crystal & symmetry & method & average QTAIM charge of Mn [e] & average QTAIM charge of Ni [e] & average QTAIM charge of Zn [e] \\
\hline
Zn$_4$Ni$_5$Mn & P4/mmm & r²SCAN & 0.61 & -0.30 & 0.22 \\